First-principles data

gas-phase insertion reaction of SiHCl with TaCl₅ giving Ta(SiHCl₂)Cl₄ | ωB97X-D3(BJ) (remark: an atom bridges the metal and another atom in the product) | Hirshfeld partial charge on Ta in the reaction product: 0.46 e | Hirshfeld partial charge on Si in the reaction product: 0.20 e